DFT results

## amorphous SiO2 with 4.1 OH/nm², reaction [C4H10O2Si]H* + HfCl4 → [C4H10O2Si]HfCl3* + HCl at a full inhibitor layer of butyltrihydroxysilane (bound by Si(nBu)(OH)3 + H* → SiC4H11O2* + H2O; 2.8 per nm²), slab cell with a surface area of 1.45 nm²
ωB97M-V//r²SCAN+rVV10 results
remark: not checked against measurements; one patch of a glass that a learned potential made; the slab has a lower form
TS energy relative to separated reactants: -0.89 eV
E_a from the adsorbed state: 0.94 eV
ΔE_r for forming the adsorbed products from the non-interacting reactants: -1.11 eV
overall energy change of reaction from isolated reactants to isolated products: -0.75 eV

## clean Ru(0001), reaction Hf(NMe2)4 → C8H23HfN4* + H* (by C-H scission; Hf(NMe2)4 = tetrakis(dimethylamido)hafnium) at a full inhibitor layer of hexamethyldisilazane (bound by SiMe3(NHSiMe3) → Si2C6H18N* + ½ H2; 1.9 per nm²), less one molecule per cell,, slab cell with a surface area of 1.57 nm²
optB88-vdW//r²SCAN+rVV10 results
remark: not checked against measurements; other bonds change too
TS energy relative to separated reactants: -1.32 eV
shift of the transition-state energy by the inhibitor, inhibited less uninhibited surface, each at its best site: 1.41 eV
ΔE_r for forming the adsorbed products from the non-interacting reactants: -2.13 eV